LuZr$_{4}$ in I4/m, on the lattice of ScZr4 by r²SCAN (remark: doubtful) -> c-axis Drude plasma frequency 4.825 eV, ρλ along the c-axis 8.089 10⁻¹⁶ Ω m²
La$_{2}$AgIn$_{3}$ in P3m1 by GGA-PBEsol (remark: doubtful) -> c-axis Drude plasma frequency 0.943 eV, ρλ along the c-axis 198.0 10⁻¹⁶ Ω m²
BaScZn$_{2}$Ge$_{2}$ in P$\bar{3}$m1 by r²SCAN (remark: doubtful) -> c-axis Drude plasma frequency 2.265 eV, ρλ along the c-axis 35.60 10⁻¹⁶ Ω m²
YTi$_{2}$Rh$_{3}$ in P4/mmm by GGA-PBEsol (remark: doubtful: two programs disagree under PBEsol) -> c-axis Drude plasma frequency 2.175 eV
CaLaIr in I4mm, on the lattice of CaLaNi by r²SCAN (remark: doubtful: two programs disagree under PBEsol) -> c-axis Drude plasma frequency 1.679 eV, ρλ along the c-axis 69.75 10⁻¹⁶ Ω m²
VZnGa$_{2}$ in P4/mmm by r²SCAN -> c-axis Drude plasma frequency 5.498 eV, ⟨ρλ⟩ (orientational average) 11.69 10⁻¹⁶ Ω m², basal-plane resistivity scaling figure of merit (ρ$_{0λ}$) 11.94 10⁻¹⁶ Ω m², ρλ along the c-axis 11.21 10⁻¹⁶ Ω m²
TaHfW$_{3}$ in I4mm by r²SCAN (remark: doubtful) -> c-axis Drude plasma frequency 4.909 eV
BaRhIrAl$_{2}$ in I$\bar{4}$m2 by GGA-PBEsol (remark: doubtful) -> c-axis Drude plasma frequency 2.556 eV, ρλ along the c-axis 36.42 10⁻¹⁶ Ω m²
Al$_{2}$Y in I4/mmm by GGA-PBEsol (remark: doubtful) -> c-axis Drude plasma frequency 3.874 eV, ρλ along the c-axis 18.38 10⁻¹⁶ Ω m²
SrAuSn3 in I4mm by GGA-PBEsol (remark: doubtful) -> c-axis Drude plasma frequency 2.263 eV
Mo$_{2}$Zn in P$\bar{3}$m1, on the lattice of Mo2Al by r²SCAN (remark: doubtful) -> c-axis Drude plasma frequency 4.436 eV
La$_{2}$AgZn$_{3}$ in P$\bar{6}$m2 by r²SCAN (remark: doubtful) -> c-axis Drude plasma frequency 4.053 eV, ρλ along the c-axis 13.05 10⁻¹⁶ Ω m²
BaPt$_{2}$In in R$\bar{3}$m by GGA-PBEsol (remark: doubtful) -> c-axis Drude plasma frequency 2.098 eV, ρλ along the c-axis 68.99 10⁻¹⁶ Ω m²
MoAgPt in I4mm, on the lattice of MoRhPt by r²SCAN (remark: doubtful) -> c-axis Drude plasma frequency 4.630 eV
Sc2TeS in R-3m, on the lattice of Y2TeS by r²SCAN (remark: doubtful) -> c-axis Drude plasma frequency 0.708 eV, ρλ along the c-axis 323.7 10⁻¹⁶ Ω m²
VNb$_{2}$ in I4/mmm, on the lattice of VW2 by r²SCAN (remark: doubtful) -> c-axis Drude plasma frequency 7.534 eV
CdZr$_{2}$Au$_{3}$ in P4/mmm by GGA-PBEsol (remark: doubtful) -> c-axis Drude plasma frequency 4.710 eV
ZrNbSe$_{4}$ in I$\bar{4}$m2, -1.5% uniaxial strain along [001], other dimensions held by GGA-PBEsol (remark: doubtful) -> c-axis Drude plasma frequency 2.530 eV
In$_{2}$GaTe$_{3}$ in P$\bar{3}$m1 by GGA-PBEsol (remark: doubtful) -> c-axis Drude plasma frequency 5.852 eV
SrNiCuAl in R3m by r²SCAN (remark: doubtful) -> c-axis Drude plasma frequency 2.783 eV, ρλ along the c-axis 35.26 10⁻¹⁶ Ω m²
LuAgSn in P6$_{3}$mc by GGA-PBEsol (remark: doubtful) -> c-axis Drude plasma frequency 1.672 eV
VNi2Zn in P4/mmm, on the lattice of VRu2Zn by r²SCAN -> c-axis Drude plasma frequency 3.257 eV, ⟨ρλ⟩ (orientational average) 13.30 10⁻¹⁶ Ω m², basal-plane resistivity scaling figure of merit (ρ$_{0λ}$) 11.43 10⁻¹⁶ Ω m², ρλ along the c-axis 19.78 10⁻¹⁶ Ω m²
CaLa2InN in P4/mmm by GGA-PBEsol (remark: doubtful) -> c-axis Drude plasma frequency 2.188 eV
Ba$_{2}$CuZnSn$_{2}$ in P$\bar{6}$m2 by r²SCAN (remark: doubtful) -> c-axis Drude plasma frequency 0.313 eV, ρλ along the c-axis 2309 10⁻¹⁶ Ω m²